Relaxed structures from a DFT study of the reaction O-SiMe2(NMe2)* + H2O → O-SiMe2(OH)* + HNMe2 (co-reactant's ligand exchange; following O-H* + SiMe2(NMe2)2 → O-SiMe2(NMe2)* + HNMe2; the grafted Si is bonded to one O of the surface) on amorphous InGaZnO4 with 6.9 OH per nm²

They can include metastable forms, forms that only their symmetry keeps from distorting, and reference structures, such as a clean host or a free molecule. Many lattices were held, and may come from another functional. Learned potentials proposed many of the starting structures, and made any amorphous part.

A free molecule (6 C, 18 H, 2 N and 1 Si atoms), relaxed in r2SCAN+rVV10:
27
pbc="F F F"
Si -0.43 0.168 -0.349
C -1.076 -0.784 -1.824
H -2.154 -0.963 -1.782
H -0.88 -0.207 -2.733
H -0.578 -1.752 -1.936
C -1.413 1.752 -0.188
H -1.414 2.352 -1.103
H -1.045 2.38 0.628
H -2.456 1.502 0.034
C 2.255 -0.43 -0.475
N 1.234 0.598 -0.472
C 1.714 1.854 -1.005
H 3.122 -0.121 0.127
H 1.86 -1.354 -0.047
H 2.624 -0.649 -1.491
H 2.58 2.212 -0.431
H 0.94 2.621 -0.951
H 2.036 1.769 -2.056
C -1.515 -1.93 1.164
N -0.547 -0.864 1.027
C 0.002 -0.448 2.302
H -1.878 -2.255 0.189
H -2.387 -1.63 1.769
H -1.064 -2.801 1.66
H 0.746 0.338 2.152
H 0.497 -1.291 2.806
H -0.772 -0.067 2.987

A slab (4 C, 12 Ga, 25 H, 12 In, 1 N, 55 O, 1 Si and 12 Zn atoms), relaxed in r2SCAN+rVV10 with the first 49 atoms held:
122
Lattice="10.829 0 0 0.3179 10.7511 0 0 0 27.5" pbc="T T F"
H 6.159 1.301 6.038
H 9.985 6.903 6
O 6.706 1.677 6.732
H 1.831 8.44 6.737
O 10.09 6.826 6.95
O 8.868 9.608 7.05
H 6.772 5.285 7.134
O 2.513 8.651 7.381
H 3.297 10.146 7.561
Zn 3.717 7.121 7.902
Zn 6.086 3.032 8.03
O 6.423 4.947 7.963
O 2.601 5.678 8.016
In 7.698 0.346 8.124
Zn 0.766 6.134 8.088
Ga 9.493 8.29 8.071
O 3.888 10.652 8.162
O 5.386 7.717 8.442
O 4.489 2.702 9.114
O 0.259 7.92 9.051
O 1.716 3.176 9.243
Zn 1.709 9.127 9.236
Ga 4.83 9.322 9.173
O 7.258 2.042 9.269
In 2.622 1.39 9.402
H 9.552 5.044 9.396
O 10.501 5.272 9.447
O 6.345 10.305 9.376
O 8.415 7.617 9.45
In 3.377 4.463 9.578
In 6.727 6.307 9.645
O 9.246 10.389 9.787
O 0.994 0.127 9.881
O 3.435 8.629 10.243
In 5.629 1.426 10.6
O 8.09 4.944 10.619
O 4.987 5.459 10.582
Ga 10.218 0.599 10.681
O 9.913 2.411 10.734
Zn 8.079 2.971 10.749
In 10.23 7.105 10.838
In 7.68 9.351 10.783
In 0.573 3.853 10.89
O 3.678 0.929 11.12
O 2.184 5.177 11.183
Zn 4.381 7.154 11.381
O 6.287 7.765 11.385
O 6.467 2.804 11.964
Zn 2.419 8.977 11.968
O 0.557 8.507 11.893
O 6.575 0.066 11.981
O 1.535 2.358 12.13
O 10.41 5.541 12.22
Zn 5.669 4.572 12.294
Ga 8.683 4.982 12.445
O 9.968 0.343 12.538
O 8.755 8.314 12.491
Ga 2.893 1.194 12.872
O 3.3 7.324 12.906
Ga 7.087 7.543 13.079
Ga 10.281 9.337 13.117
O 8.908 3.281 13.172
O 7.178 5.713 13.228
In 2.309 5.439 13.286
O 3.03 10.11 13.332
In 10.764 2.179 13.481
In 6.543 1.269 13.6
O 4.268 4.624 13.665
O 4.451 1.658 13.882
O 5.985 8.435 14.229
Zn 4.075 8.623 14.171
O 1.639 1.339 14.485
O 1.025 4.077 14.541
Ga 4.727 3.255 14.781
O 1.316 6.626 14.849
O 10.777 9.6 14.885
O 6.606 2.957 15.018
Ga 8.403 3.382 14.982
O 7.412 0.036 15.07
Zn 1.878 10.304 15.229
H 1.849 7.304 15.321
O 9.152 5.01 15.387
O 9.709 2.128 15.455
Ga 6.887 9.245 15.636
Zn 9.205 0.32 15.746
Ga 0.215 5.362 15.74
O 8.247 8.018 15.831
O 2.916 8.714 15.776
In 1.645 2.596 16.118
O 3.707 3.183 16.331
Zn 10.214 8.453 16.365
Ga 8.464 6.331 16.508
H 3.496 8.889 16.534
H 4.705 6.377 16.581
O 5.627 9.473 16.938
H 4.036 3.847 17.05
O 10.266 6.654 16.994
O 1.468 0.714 17.06
O 0.893 4.258 17.202
H 3.062 6.127 17.215
H 5.538 10.404 17.17
O 7.055 5.622 17.344
O 10 10.131 17.417
H 0.66 0.499 17.55
H 6.542 2.576 17.51
C 4.121 6.204 17.487
H 0.323 4.236 17.977
N 4.548 4.949 18.127
H 4.245 7.077 18.145
H 9.337 10.093 18.113
C 6.714 3.007 18.502
Si 6.28 4.818 18.501
H 7.772 2.869 18.754
H 2.65 4.515 18.924
H 6.13 2.433 19.23
C 3.681 4.632 19.27
H 3.997 3.694 19.735
H 3.698 5.422 20.034
C 6.623 5.589 20.164
H 6.278 6.628 20.19
H 7.7 5.598 20.357
H 6.145 5.053 20.989

A slab (4 C, 12 Ga, 25 H, 12 In, 1 N, 55 O, 1 Si and 12 Zn atoms), relaxed in r2SCAN+rVV10 with the first 49 atoms held:
122
Lattice="10.829 0 0 0.3179 10.7511 0 0 0 27.5" pbc="T T F"
H 6.159 1.301 6.038
H 9.985 6.903 6
O 6.706 1.677 6.732
H 1.831 8.44 6.737
O 10.09 6.826 6.95
O 8.868 9.608 7.05
H 6.772 5.285 7.134
O 2.513 8.651 7.381
H 3.297 10.146 7.561
Zn 3.717 7.121 7.902
Zn 6.086 3.032 8.03
O 6.423 4.947 7.963
O 2.601 5.678 8.016
In 7.698 0.346 8.124
Zn 0.766 6.134 8.088
Ga 9.493 8.29 8.071
O 3.888 10.652 8.162
O 5.386 7.717 8.442
O 4.489 2.702 9.114
O 0.259 7.92 9.051
O 1.716 3.176 9.243
Zn 1.709 9.127 9.236
Ga 4.83 9.322 9.173
O 7.258 2.042 9.269
In 2.622 1.39 9.402
H 9.552 5.044 9.396
O 10.501 5.272 9.447
O 6.345 10.305 9.376
O 8.415 7.617 9.45
In 3.377 4.463 9.578
In 6.727 6.307 9.645
O 9.246 10.389 9.787
O 0.994 0.127 9.881
O 3.435 8.629 10.243
In 5.629 1.426 10.6
O 8.09 4.944 10.619
O 4.987 5.459 10.582
Ga 10.218 0.599 10.681
O 9.913 2.411 10.734
Zn 8.079 2.971 10.749
In 10.23 7.105 10.838
In 7.68 9.351 10.783
In 0.573 3.853 10.89
O 3.678 0.929 11.12
O 2.184 5.177 11.183
Zn 4.381 7.154 11.381
O 6.287 7.765 11.385
O 6.467 2.804 11.964
Zn 2.419 8.977 11.968
O 0.554 8.508 11.896
O 6.586 0.07 11.975
O 1.539 2.36 12.13
O 10.406 5.538 12.217
Zn 5.667 4.57 12.287
Ga 8.679 4.984 12.447
O 9.972 0.347 12.541
O 8.751 8.31 12.502
Ga 2.898 1.191 12.871
O 3.315 7.326 12.915
Ga 7.076 7.541 13.075
Ga 10.275 9.339 13.121
O 8.906 3.288 13.187
O 7.169 5.711 13.227
In 2.311 5.442 13.287
O 3.026 10.111 13.33
In 10.768 2.192 13.485
In 6.578 1.27 13.596
O 4.261 4.596 13.649
O 4.476 1.631 13.86
O 6 8.439 14.241
Zn 4.079 8.634 14.185
O 1.644 1.351 14.487
O 1.017 4.081 14.543
Ga 4.735 3.225 14.759
O 1.306 6.633 14.824
O 10.749 9.589 14.897
O 7.457 0.009 15.037
O 6.615 2.949 15.033
Ga 8.411 3.4 15.001
Zn 1.85 10.322 15.221
H 1.827 7.325 15.289
O 9.144 5.034 15.417
O 9.721 2.144 15.466
Ga 0.225 5.381 15.745
Ga 6.889 9.263 15.652
Zn 9.224 0.335 15.756
H 4.942 5.938 15.789
O 2.861 8.731 15.753
In 1.634 2.608 16.127
O 8.171 8.006 16.053
O 3.713 3.13 16.299
Zn 10.177 8.465 16.403
Ga 8.489 6.292 16.638
H 3.384 8.881 16.553
C 4.723 6.337 16.788
H 4.917 7.413 16.772
O 5.595 9.625 16.892
H 5.429 10.573 16.944
H 3.651 6.197 16.972
O 10.303 6.665 17.012
O 1.457 0.728 17.067
H 4.226 3.49 17.115
O 0.944 4.295 17.2
O 10.004 10.157 17.437
H 0.654 0.514 17.565
O 7.313 5.388 17.66
H 6.837 2.865 17.895
H 0.422 4.309 18.008
Si 5.764 5.568 18.113
H 9.332 10.125 18.125
N 5.104 3.938 18.404
H 5.512 1.881 18.55
C 6.041 2.838 18.64
H 3.266 4.684 19.124
H 3.466 2.931 19.264
C 3.986 3.893 19.353
H 6.08 7.577 19.469
H 6.492 2.881 19.643
C 5.666 6.584 19.671
H 4.639 6.728 20.018
H 4.315 4.008 20.395
H 6.243 6.138 20.488

A slab (4 C, 12 Ga, 25 H, 12 In, 1 N, 55 O, 1 Si and 12 Zn atoms), relaxed in r2SCAN+rVV10 with the first 49 atoms held:
122
Lattice="10.829 0 0 0.3179 10.7511 0 0 0 27.5" pbc="T T F"
H 6.159 1.301 6.038
H 9.985 6.903 6
O 6.706 1.677 6.732
H 1.832 8.44 6.737
O 10.09 6.826 6.95
O 8.868 9.608 7.05
H 6.772 5.285 7.134
O 2.513 8.651 7.381
H 3.297 10.146 7.561
Zn 3.717 7.121 7.902
Zn 6.086 3.032 8.03
O 6.423 4.947 7.963
O 2.601 5.678 8.016
In 7.698 0.346 8.124
Zn 0.766 6.134 8.088
Ga 9.493 8.29 8.071
O 3.888 10.652 8.162
O 5.386 7.717 8.442
O 4.489 2.702 9.114
O 0.259 7.92 9.051
O 1.716 3.176 9.243
Zn 1.709 9.127 9.236
Ga 4.83 9.322 9.173
O 7.258 2.042 9.269
In 2.622 1.39 9.402
H 9.552 5.044 9.396
O 10.501 5.272 9.447
O 8.415 7.617 9.45
O 6.345 10.305 9.376
In 3.377 4.463 9.578
In 6.727 6.307 9.645
O 9.246 10.39 9.787
O 0.994 0.127 9.881
O 3.435 8.628 10.243
In 5.629 1.426 10.6
O 8.09 4.944 10.619
O 4.987 5.459 10.582
Ga 10.218 0.599 10.681
O 9.913 2.411 10.734
Zn 8.079 2.971 10.749
In 10.23 7.105 10.838
In 7.68 9.351 10.783
In 0.573 3.853 10.89
O 3.678 0.929 11.12
O 2.184 5.177 11.183
Zn 4.381 7.154 11.381
O 6.286 7.765 11.385
O 6.467 2.804 11.964
Zn 2.419 8.978 11.968
O 0.558 8.507 11.892
O 6.576 0.066 11.981
O 1.536 2.359 12.129
O 10.41 5.54 12.22
Zn 5.671 4.572 12.293
Ga 8.684 4.981 12.445
O 9.968 0.343 12.538
O 8.756 8.315 12.491
Ga 2.894 1.194 12.873
O 3.3 7.324 12.906
Ga 7.088 7.543 13.079
Ga 10.282 9.336 13.116
O 8.908 3.279 13.171
O 7.177 5.713 13.226
In 2.312 5.438 13.285
O 3.03 10.109 13.332
In 10.764 2.179 13.478
In 6.545 1.269 13.6
O 4.269 4.622 13.663
O 4.452 1.657 13.882
O 5.986 8.437 14.227
Zn 4.076 8.623 14.17
O 1.64 1.34 14.484
O 1.027 4.077 14.538
Ga 4.729 3.253 14.781
O 1.318 6.627 14.847
O 10.777 9.6 14.885
O 6.606 2.955 15.019
Ga 8.404 3.38 14.982
O 7.414 0.038 15.071
Zn 1.878 10.304 15.228
H 1.85 7.305 15.319
O 9.155 5.009 15.38
O 9.713 2.129 15.456
Ga 6.889 9.247 15.633
Zn 9.208 0.321 15.746
Ga 0.218 5.363 15.735
O 8.247 8.018 15.826
O 2.917 8.714 15.776
In 1.643 2.596 16.117
O 3.706 3.183 16.329
Zn 10.213 8.452 16.364
Ga 8.465 6.329 16.499
H 3.495 8.887 16.535
H 4.702 6.386 16.588
O 5.63 9.473 16.937
H 4.035 3.849 17.047
O 10.265 6.652 16.992
O 1.466 0.713 17.058
O 0.892 4.259 17.199
H 3.059 6.125 17.219
H 5.541 10.404 17.17
O 7.055 5.612 17.327
O 9.999 10.129 17.417
H 6.536 2.57 17.523
C 4.117 6.205 17.492
H 0.659 0.498 17.55
H 0.321 4.24 17.973
N 4.549 4.948 18.125
H 9.335 10.092 18.112
H 4.237 7.073 18.156
C 6.717 3.01 18.51
Si 6.282 4.821 18.495
H 7.778 2.877 18.751
H 2.654 4.506 18.925
H 6.142 2.442 19.249
C 3.686 4.623 19.268
H 4.005 3.683 19.727
H 3.704 5.409 20.037
C 6.627 5.608 20.15
H 6.271 6.643 20.171
H 7.706 5.63 20.338
H 6.16 5.072 20.981

A slab (4 C, 12 Ga, 25 H, 12 In, 1 N, 55 O, 1 Si and 12 Zn atoms), relaxed in r2SCAN+rVV10 with the first 49 atoms held:
122
Lattice="10.829 0 0 0.3179 10.7511 0 0 0 27.5" pbc="T T F"
H 6.159 1.301 6.038
H 9.985 6.903 6
O 6.706 1.677 6.732
H 1.831 8.44 6.737
O 10.09 6.826 6.95
O 8.868 9.608 7.05
H 6.772 5.285 7.134
O 2.513 8.651 7.381
H 3.297 10.146 7.561
Zn 3.717 7.121 7.902
Zn 6.086 3.032 8.03
O 6.423 4.947 7.963
O 2.601 5.678 8.016
In 7.698 0.346 8.124
Zn 0.766 6.134 8.088
Ga 9.493 8.29 8.071
O 3.888 10.652 8.162
O 5.386 7.717 8.442
O 4.489 2.702 9.114
O 0.259 7.92 9.051
O 1.716 3.176 9.243
Zn 1.709 9.127 9.236
Ga 4.83 9.322 9.173
O 7.258 2.042 9.269
In 2.622 1.39 9.402
H 9.552 5.044 9.396
O 10.501 5.272 9.447
O 6.345 10.305 9.376
O 8.415 7.617 9.45
In 3.377 4.463 9.578
In 6.727 6.307 9.645
O 9.246 10.389 9.787
O 0.994 0.127 9.881
O 3.435 8.629 10.243
In 5.629 1.426 10.6
O 8.09 4.944 10.619
O 4.987 5.459 10.582
Ga 10.218 0.599 10.681
O 9.913 2.411 10.734
Zn 8.079 2.971 10.749
In 10.23 7.105 10.838
In 7.68 9.351 10.783
In 0.573 3.853 10.89
O 3.678 0.929 11.12
O 2.184 5.177 11.183
Zn 4.381 7.154 11.381
O 6.287 7.765 11.385
O 6.467 2.804 11.964
Zn 2.419 8.977 11.968
O 0.554 8.509 11.895
O 6.587 0.071 11.974
O 1.539 2.361 12.132
O 10.405 5.538 12.217
Zn 5.666 4.569 12.287
Ga 8.678 4.983 12.447
O 9.974 0.348 12.541
O 8.751 8.312 12.501
Ga 2.897 1.19 12.872
O 3.315 7.325 12.915
Ga 7.077 7.542 13.075
Ga 10.277 9.341 13.12
O 8.905 3.287 13.188
O 7.169 5.712 13.227
In 2.31 5.441 13.286
O 3.024 10.11 13.331
In 10.768 2.193 13.485
In 6.578 1.271 13.596
O 4.259 4.593 13.649
O 4.476 1.631 13.86
O 5.998 8.442 14.237
Zn 4.076 8.632 14.186
O 1.645 1.352 14.488
O 1.017 4.081 14.543
Ga 4.734 3.224 14.762
O 1.303 6.635 14.821
O 10.75 9.59 14.896
O 7.456 0.01 15.037
O 6.614 2.95 15.033
Ga 8.411 3.399 15.003
Zn 1.846 10.322 15.223
H 1.825 7.326 15.286
O 9.143 5.033 15.416
O 9.721 2.144 15.468
Ga 6.891 9.262 15.648
Ga 0.223 5.382 15.743
Zn 9.223 0.335 15.755
H 4.951 5.93 15.768
O 2.859 8.732 15.754
O 8.174 8.004 16.038
In 1.633 2.608 16.129
O 3.712 3.129 16.302
Zn 10.176 8.464 16.4
Ga 8.488 6.293 16.633
H 3.381 8.88 16.554
H 4.92 7.413 16.738
C 4.726 6.336 16.762
H 3.654 6.198 16.943
O 5.603 9.617 16.898
O 10.301 6.665 17.01
H 5.436 10.564 16.953
O 1.454 0.727 17.067
H 4.221 3.495 17.116
O 0.943 4.296 17.198
O 10.001 10.154 17.435
H 0.651 0.515 17.567
O 7.311 5.396 17.658
H 6.831 2.874 17.911
H 0.423 4.314 18.008
Si 5.76 5.582 18.101
H 9.33 10.123 18.124
N 5.1 3.955 18.407
H 5.506 1.901 18.581
C 6.036 2.858 18.657
H 3.26 4.709 19.113
H 3.459 2.957 19.273
C 3.979 3.92 19.353
H 6.065 7.61 19.43
C 5.655 6.617 19.646
H 6.488 2.915 19.658
H 4.627 6.761 19.989
H 4.304 4.047 20.395
H 6.233 6.185 20.469

A slab (4 C, 12 Ga, 27 H, 12 In, 1 N, 56 O, 1 Si and 12 Zn atoms), relaxed in r2SCAN+rVV10 with the first 49 atoms held:
125
Lattice="10.829 0 0 0.3179 10.7511 0 0 0 27.5" pbc="T T F"
H 6.159 1.301 6.038
H 9.985 6.903 6
O 6.706 1.677 6.732
H 1.832 8.44 6.737
O 10.09 6.826 6.95
O 8.868 9.608 7.05
H 6.772 5.285 7.134
O 2.513 8.651 7.381
H 3.297 10.146 7.561
Zn 3.717 7.121 7.902
Zn 6.086 3.032 8.03
O 6.423 4.947 7.963
O 2.601 5.678 8.016
In 7.698 0.346 8.124
Zn 0.766 6.134 8.088
Ga 9.493 8.29 8.071
O 3.888 10.652 8.162
O 5.386 7.717 8.442
O 4.489 2.702 9.114
O 0.259 7.92 9.051
O 1.716 3.176 9.243
Zn 1.709 9.127 9.236
Ga 4.83 9.322 9.173
O 7.258 2.042 9.269
In 2.622 1.39 9.402
H 9.552 5.044 9.396
O 10.501 5.272 9.447
O 8.415 7.617 9.45
O 6.345 10.305 9.376
In 3.377 4.463 9.578
In 6.727 6.307 9.645
O 9.246 10.39 9.787
O 0.994 0.127 9.881
O 3.435 8.628 10.243
In 5.629 1.426 10.6
O 8.09 4.944 10.619
O 4.987 5.459 10.582
Ga 10.218 0.599 10.681
O 9.913 2.411 10.734
Zn 8.079 2.971 10.749
In 10.23 7.105 10.838
In 7.68 9.351 10.783
In 0.573 3.853 10.89
O 3.678 0.929 11.12
O 2.184 5.177 11.183
Zn 4.381 7.154 11.381
O 6.286 7.765 11.385
O 6.467 2.804 11.964
Zn 2.419 8.978 11.968
O 0.557 8.503 11.899
O 6.579 0.067 11.978
O 1.532 2.356 12.132
O 10.407 5.537 12.217
Zn 5.67 4.57 12.277
O 9.972 0.343 12.54
Ga 8.679 4.982 12.45
O 8.755 8.312 12.498
Ga 2.893 1.196 12.873
O 3.318 7.331 12.916
Ga 7.082 7.543 13.075
Ga 10.282 9.337 13.125
O 8.899 3.283 13.183
O 7.163 5.71 13.222
In 2.305 5.45 13.274
O 3.021 10.119 13.324
In 10.762 2.184 13.488
In 6.558 1.255 13.605
O 4.249 4.584 13.618
O 4.459 1.641 13.896
O 6.001 8.447 14.226
Zn 4.082 8.657 14.176
O 1.648 1.355 14.494
O 1.03 4.089 14.532
Ga 4.726 3.249 14.759
O 1.329 6.634 14.834
O 10.757 9.595 14.9
Ga 8.412 3.407 15.001
O 7.423 0.016 15.079
O 6.611 2.933 15.055
Zn 1.862 10.323 15.249
H 1.833 7.334 15.303
O 9.146 5.056 15.356
O 9.708 2.139 15.457
Ga 0.213 5.382 15.72
Ga 6.867 9.241 15.673
Zn 9.211 0.331 15.765
H 5.631 5.803 15.757
H 3.906 6.196 15.775
O 2.905 8.749 15.772
O 8.182 7.988 16.009
In 1.654 2.621 16.121
O 3.739 3.257 16.354
C 4.826 6.223 16.367
Zn 10.173 8.467 16.404
H 3.502 8.955 16.513
Ga 8.503 6.286 16.62
H 5.054 7.274 16.586
H 6.255 1.729 16.735
H 4.049 4.062 16.943
O 5.544 9.505 16.887
O 10.315 6.663 16.996
O 1.485 0.742 17.062
O 0.86 4.255 17.176
H 5.601 10.432 17.2
H 4.878 1.948 17.325
O 10 10.152 17.437
O 5.69 1.434 17.469
H 0.701 0.542 17.593
O 7.394 5.27 17.603
N 4.643 5.441 17.601
H 2.571 5.848 17.746
H 0.345 4.261 17.988
H 9.334 10.136 18.131
C 3.482 5.978 18.337
Si 6.127 5.459 18.603
H 3.599 7.048 18.557
H 6.116 7.942 18.773
H 6.076 3.086 19.261
H 3.352 5.439 19.279
C 6.244 7.104 19.47
C 6.036 4.042 19.791
H 7.231 7.199 19.935
H 5.5 7.216 20.264
H 5.121 4.064 20.39
H 6.881 4.081 20.487

A slab (4 C, 12 Ga, 27 H, 12 In, 1 N, 56 O, 1 Si and 12 Zn atoms), relaxed in r2SCAN+rVV10 with the first 49 atoms held:
125
Lattice="10.829 0 0 0.3179 10.7511 0 0 0 27.5" pbc="T T F"
H 6.159 1.301 6.038
H 9.985 6.903 6
O 6.706 1.677 6.732
H 1.832 8.44 6.737
O 10.09 6.826 6.95
O 8.868 9.608 7.05
H 6.772 5.285 7.134
O 2.513 8.651 7.381
H 3.297 10.146 7.561
Zn 3.717 7.121 7.902
Zn 6.086 3.032 8.03
O 6.423 4.947 7.963
O 2.601 5.678 8.016
In 7.698 0.346 8.124
Zn 0.766 6.134 8.088
Ga 9.493 8.29 8.071
O 3.888 10.652 8.162
O 5.386 7.717 8.442
O 4.489 2.702 9.114
O 0.259 7.92 9.051
O 1.716 3.176 9.243
Zn 1.709 9.127 9.236
Ga 4.83 9.322 9.173
O 7.258 2.042 9.269
In 2.622 1.39 9.402
H 9.552 5.044 9.396
O 10.501 5.272 9.447
O 8.415 7.617 9.45
O 6.345 10.305 9.376
In 3.377 4.463 9.578
In 6.727 6.307 9.645
O 9.246 10.39 9.787
O 0.994 0.127 9.881
O 3.435 8.628 10.243
In 5.629 1.426 10.6
O 8.09 4.944 10.619
O 4.987 5.459 10.582
Ga 10.218 0.599 10.681
O 9.913 2.411 10.734
Zn 8.079 2.971 10.749
In 10.23 7.105 10.838
In 7.68 9.351 10.783
In 0.573 3.853 10.89
O 3.678 0.929 11.12
O 2.184 5.177 11.183
Zn 4.381 7.154 11.381
O 6.286 7.765 11.385
O 6.467 2.804 11.964
Zn 2.419 8.978 11.968
O 0.558 8.501 11.899
O 6.581 0.066 11.982
O 1.532 2.361 12.132
O 10.407 5.546 12.22
Zn 5.665 4.561 12.289
Ga 8.679 4.987 12.445
O 9.979 0.349 12.542
O 8.753 8.318 12.501
Ga 2.891 1.198 12.871
O 3.317 7.328 12.917
Ga 7.083 7.545 13.074
Ga 10.285 9.345 13.118
O 8.91 3.297 13.18
O 7.171 5.715 13.233
In 2.32 5.43 13.276
O 3.023 10.117 13.319
In 10.776 2.197 13.512
In 6.547 1.263 13.606
O 4.26 4.582 13.637
O 4.46 1.639 13.876
Zn 4.087 8.67 14.152
O 6.002 8.426 14.251
O 1.654 1.349 14.492
O 1.032 4.073 14.523
Ga 4.689 3.232 14.803
O 1.412 6.574 14.906
O 10.766 9.583 14.896
O 6.605 2.937 15.049
Ga 8.401 3.389 14.989
O 7.408 0.015 15.09
H 1.868 7.323 15.343
Zn 1.865 10.326 15.257
O 9.682 2.118 15.445
O 9.15 5.018 15.421
Ga 0.239 5.334 15.743
H 3.975 6.262 15.745
Ga 6.875 9.239 15.684
Zn 9.208 0.317 15.758
H 5.691 5.81 15.775
O 2.945 8.765 15.782
O 8.194 7.987 16.03
In 1.807 2.615 16.123
C 4.886 6.274 16.345
O 3.782 3.254 16.391
Zn 10.206 8.461 16.401
H 3.553 9.01 16.501
Ga 8.541 6.295 16.632
H 5.141 7.303 16.603
H 6.231 1.664 16.777
O 5.582 9.472 16.947
O 10.351 6.658 16.999
O 1.503 0.727 17.058
H 4.819 2.01 17.218
O 0.878 4.204 17.197
H 5.586 10.413 17.226
H 4.371 4.528 17.269
O 9.998 10.14 17.436
O 5.588 1.447 17.471
H 0.702 0.556 17.573
N 4.645 5.51 17.599
O 7.414 5.367 17.703
H 2.564 5.886 17.669
H 0.256 4.09 17.922
H 9.319 10.11 18.117
C 3.444 6.053 18.292
H 3.579 7.121 18.467
Si 6.156 5.532 18.684
H 5.999 8.002 18.818
H 5.947 3.143 19.213
H 3.304 5.535 19.241
C 6.135 7.178 19.53
C 5.96 4.071 19.794
H 7.104 7.323 20.02
H 5.364 7.258 20.301
H 5.044 4.119 20.39
H 6.801 4.022 20.493

A slab (4 C, 12 Ga, 27 H, 12 In, 1 N, 56 O, 1 Si and 12 Zn atoms), relaxed in r2SCAN+rVV10 with the first 49 atoms held:
125
Lattice="10.829 0 0 0.3179 10.7511 0 0 0 27.5" pbc="T T F"
H 6.159 1.301 6.038
H 9.985 6.903 6
O 6.706 1.677 6.732
H 1.832 8.44 6.737
O 10.09 6.826 6.95
O 8.868 9.608 7.05
H 6.772 5.285 7.134
O 2.513 8.651 7.381
H 3.297 10.146 7.561
Zn 3.717 7.121 7.902
Zn 6.086 3.032 8.03
O 6.423 4.947 7.963
O 2.601 5.678 8.016
In 7.698 0.346 8.124
Zn 0.766 6.134 8.088
Ga 9.493 8.29 8.071
O 3.888 10.652 8.162
O 5.386 7.717 8.442
O 4.489 2.702 9.114
O 0.259 7.92 9.051
O 1.716 3.176 9.243
Zn 1.709 9.127 9.236
Ga 4.83 9.322 9.173
O 7.258 2.042 9.269
In 2.622 1.39 9.402
H 9.552 5.044 9.396
O 10.501 5.272 9.447
O 8.415 7.617 9.45
O 6.345 10.305 9.376
In 3.377 4.463 9.578
In 6.727 6.307 9.645
O 9.246 10.39 9.787
O 0.994 0.127 9.881
O 3.435 8.628 10.243
In 5.629 1.426 10.6
O 8.09 4.944 10.619
O 4.987 5.459 10.582
Ga 10.218 0.599 10.681
O 9.913 2.411 10.734
Zn 8.079 2.971 10.749
In 10.23 7.105 10.838
In 7.68 9.351 10.783
In 0.573 3.853 10.89
O 3.678 0.929 11.12
O 2.184 5.177 11.183
Zn 4.381 7.154 11.381
O 6.286 7.765 11.385
O 6.467 2.804 11.964
Zn 2.419 8.978 11.968
O 0.558 8.501 11.899
O 6.58 0.065 11.983
O 1.531 2.361 12.132
O 10.407 5.548 12.222
Zn 5.665 4.561 12.288
Ga 8.679 4.987 12.444
O 9.977 0.349 12.543
O 8.753 8.318 12.501
Ga 2.891 1.198 12.87
O 3.316 7.327 12.917
Ga 7.083 7.545 13.073
Ga 10.284 9.345 13.117
O 8.909 3.298 13.182
O 7.171 5.714 13.234
In 2.32 5.429 13.277
O 3.024 10.117 13.319
In 10.776 2.197 13.512
In 6.549 1.263 13.607
O 4.259 4.582 13.634
O 4.46 1.639 13.875
Zn 4.089 8.669 14.151
O 6.004 8.424 14.251
O 1.653 1.348 14.49
O 1.028 4.074 14.522
Ga 4.688 3.232 14.799
O 1.424 6.566 14.919
O 10.769 9.581 14.895
O 6.604 2.937 15.05
Ga 8.4 3.389 14.99
O 7.409 0.015 15.091
H 1.875 7.321 15.35
Zn 1.87 10.324 15.256
O 9.681 2.118 15.445
O 9.147 5.015 15.433
Ga 0.239 5.332 15.748
H 3.991 6.263 15.723
Ga 6.876 9.238 15.685
Zn 9.211 0.315 15.754
H 5.705 5.805 15.769
O 2.952 8.767 15.783
O 8.196 7.989 16.036
In 1.803 2.613 16.122
C 4.895 6.272 16.332
O 3.777 3.257 16.385
Zn 10.208 8.46 16.399
H 3.565 9.014 16.498
Ga 8.541 6.296 16.641
H 5.152 7.3 16.591
H 6.222 1.658 16.763
O 5.581 9.467 16.946
O 10.352 6.658 17.001
O 1.507 0.725 17.057
H 4.811 2.004 17.207
O 0.869 4.195 17.202
H 5.582 10.409 17.223
H 4.363 4.53 17.255
O 10.01 10.142 17.433
O 5.578 1.439 17.456
H 0.705 0.55 17.568
N 4.639 5.511 17.584
H 2.558 5.884 17.641
O 7.411 5.381 17.718
H 0.223 4.057 17.902
H 9.334 10.112 18.117
C 3.434 6.062 18.265
H 3.566 7.132 18.424
Si 6.139 5.526 18.685
H 5.996 7.995 18.849
H 5.939 3.13 19.179
H 3.291 5.556 19.221
C 6.099 7.16 19.554
C 5.934 4.05 19.773
H 7.048 7.288 20.085
H 5.004 4.084 20.348
H 5.299 7.235 20.296
H 6.759 3.996 20.489
